{"formula": "RbLiO2", "sg": "Cmme", "xc": "r2SCAN", "formation energy per atom [eV atom⁻¹]": -1.32}
{"formula": "Ca1 Fe1 Mg1 Te3", "sg": "P21/m", "xc": "r2SCAN", "remark": "the magnetic order is undecided", "net spin moment [μB per atom]": 0.47}